Compound  Space group  Case  Method  Remark  Result
(210) TaMoB2 surface  #11  -  r2SCAN  on (210), next to Ta, at a higher saddle than the lowest, with the bond at 1.24 Å  r²SCAN transition state energy for dissociative chemisorption of N2 0.43 eV
Cs3Bi2Ta3O12  #12  -  r²SCAN+rVV10  -  calculated smallest direct gap 3.44 eV
Li4TeO5  #2  -  HSE06  -  enthalpy of formation -1.79 eV/atom
Ca2MgIn2As2Te2  #194  -  r²SCAN+rVV10  -  density 4.96 g cm⁻³; cohesive energy per atom 3.59 eV/atom
(001) TiWO5 surface  #85  -  r²SCAN+U+rVV10  -  ionisation energy 9.01 eV
MgV2O6  P-31m  -  DD-RSH-CAM  -  calculated band gap 3.48 eV
Y3ZrTiPt3  #162  -  r2SCAN  the magnetic order is undecided  total magnetic moment per atom 0.00 μ_B/atom
Zr3SiO8  #121  H_i defect  derived from the study of a defect (r²SCAN, against HSE06's band edges), and from the study of self-trapping (r²SCAN, with the carrier's self-interaction removed)  -  energy change on substituting a proton for a hole -1.18 eV
MgAl2SiP4  #31  -  r2SCAN  -  compression modulus 85 GPa
NaHf2N3  #194  -  r2SCAN  -  density 8.97 g cm⁻³; E_compound − E_competing phases 93 meV per atom; cohesive energy per atom 6.27 eV/atom
Ba4Zn2O  P4/nmm  -  PBEsol  -  total magnetic moment per atom 0.00 μ_B/atom
Mg2In2Se5  #6  -  r²SCAN+rVV10  -  exfoliation energy (E_exf) 26.0 meV/Å^2; E_exf (no vdW term) 11.7 meV/Å^2